First-principles data

LAK on r2SCAN geometries gives a Ga atom (neighbours O at 1.79, 1.85, 1.87 and 1.89 Å; nearest metal Zn at 3.12 Å; 4.51 Å from the defect) at an O vacancy (charge +1; the missing O was bonded to 1 In, 1 Ga and 2 Zn; nearest metals Ga at 1.9 Å, In at 2.2 Å, Zn at 2.4 Å, Zn at 2.6 Å and Ga at 3.4 Å) in InGaZnO4 quenched into the amorphous state at 270 K ps⁻¹ (remark: a learned potential made the glass; this form is never the stable one in HSE06) a net s spin on the atom (in its PAW sphere) of 0.003 electrons, a net p spin on the atom (in its PAW sphere) of 0.003 electrons and a net d spin on the atom (in its PAW sphere) of 0.001 electrons.